Computed values

| formula | space group | theory | aggregate shear-wave velocity VS [km s⁻¹] | Debye characteristic temperature from elastic data [K] | experiment |
|---|---|---|---|---|---|
| silicon-XII | - | Tersoff (force field) | 3.954 | 500.5 | Si (Fd-3m): transverse speed of sound = 5.5 km/s, Debye temperature = 640 K (bulk value) |
| Al4 As1 P2 Sb1 | R3m | DFT-PBE | 3.491 | 402.3 | - |
| rutile nickel fluoride | - | DFT-r2SCAN | 2.967 | 446.6 | transverse speed of sound = 3.088 km/s (rutile, 300 K, isotropic Hill average from single-crystal elastic constants, ultrasonic pulse), Debye temperature = 461.9 K (rutile, 300 K, from elastic constants, from Hill average sound velocities at room temperature, ultrasonic pulse) |
| Al2 In1 N3 | Cmc21 | DFT-PBE | 4.460 | 642.0 | - |
| Al5 Ga1 N6 | R3 | DFT-PBE | 5.657 | 844.8 | - |
| marcasite-type osmium diphosphide | Pnnm | DFT-r2SCAN | 4.273 | 571.9 | - |
| Al1 Ga1 P1 Sb1 | Pmm2 | rev-vdW-DF2 | 2.955 | 335.0 | - |
| ordered Si0.5Sn0.5 | F-43m | DFT (LDA) | 2.961 | 327.1 | - |